r2SCAN gives interstitially incorporated Y in amorphous Ti<sub>42</sub>Si<sub>8</sub>N<sub>50</sub> (largest-void insertion with ionic relaxation, mean of the per-site values) (remark: a learned potential made the glass) a Bader charge of Y at rest of 1.91 e, a QTAIM atomic volume of Y at the equilibrium position of 13.5 Å3, a m_Y at the local minimum of 0 Bohr magnetons and a first-neighbour distance of the Y atom at its local energy minimum of 2.26 angstrom.
r2SCAN gives the point defect Ni<sub>Y</sub> in bixbyite yttrium sesquioxide (charge +1, on the Y site with 6 O at 2.28 Å, atom: Y with 6 O at 2.22 to 2.33 Å, 4.0 Å from the defect) a ground-state q<sub>Bader</sub>(Y) of 2.20 e and a defect-induced change in the Bader charge on yttrium of 0.00 e.